First-principles data

CuMg4O5 [Pnnm] | r²SCAN+U | crystal density 4.27 g/cm^3 | formation energy with respect to competing phases 27 meV atom⁻¹
(10-11)-oriented rhombohedral GeSi3 surface [No. 166] | r²SCAN | vacuum work function 5.15 eV
Sc2ZnS [Cmcm] | r²SCAN | net magnetization 0.00 Bohr magnetons per atom
Mg15TeSe2S12 [Imm2], interstitial H | r²SCAN, against HSE06's band edges | E_C − E_D 0.69 eV | acceptor transition level relative to the valence band maximum 1.22 eV | energy separation between the deepest defect level and the nearest band edge 0.69 eV | E_f(H_i⁺, E_F = E_VBM) 1.26 eV